DFT results

formula  case  functional  remark  result
an extra K atom in amorphous TaC  relaxed from the largest voids, mean over sites  PBEsol on r2SCAN geometries  the same calculation in r2SCAN missed its lab check; a learned potential made the glass; the glass settled further at some sites; other atoms move most in some hops; single hops understate the barrier to diffusion  min Em (single hop) 2.40 eV
polar orthorhombic (Pca21) ZrO₂ with La on 6.25% of the cation sites and Nb on 6.25% of the cation sites  (001) layer, 0% biaxial strain, one quasi-random Zr₂₈La₂Nb₂O₆₄ structure, lowest polarization-inversion path found with no constraint on the path, 32 formula units  r2SCAN+rVV10  -  transition-state volume per cation 34.63 Å^3; calculated VBM–CBM gap (at the transition state) 3.7 eV
cubic boron phosphide  W-on-B substitution, 1 × 10²⁰ cm⁻³ neutral defects, each with 1 unpaired spin  HSE06 (partly with r2SCAN force constants) + T-matrix and Boltzmann transport  the same calculation in r2SCAN missed its lab check; leaves out scattering by the defect's spin or reorientation; rough, as its electronic state depends on the k-points; the force constants are rough  phonon thermal conductivity at 200 K 149 W m⁻¹ K⁻¹; phonon thermal conductivity at 400 K 93.9 W m⁻¹ K⁻¹; phonon thermal conductivity at 600 K 73.4 W m⁻¹ K⁻¹
amorphous Ga-Zn mixed oxide with a molar Ga-to-Zn ratio of 2:1  O atom (bonded to 2 Ga and 1 Zn at 1.82 to 1.98 Å), quenched, defect-free, sample ID 4  r2SCAN with semicore states  such values missed their lab check; a learned potential made the glass  nuclear quadrupole coupling constant C_Q of ¹⁷O 6.18 MHz